Computed values

[ωB97X-D3(BJ)] oxidative addition step from Ru(dmbd)(CO)2 and CH4 to RuH(dmbd)(CH3)(CO)2 (gas phase), dmbd: 2,3-dimethylbutadiene: TS entropy at 298 K and 1 bar relative to separated reactants (singlet pathway, step 2 of 2) = -149.2 J/(mol K), ZPE correction to the TS enthalpy relative to the isolated reactants (singlet surface, step 2 of 2) = -0.2 kJ mol⁻¹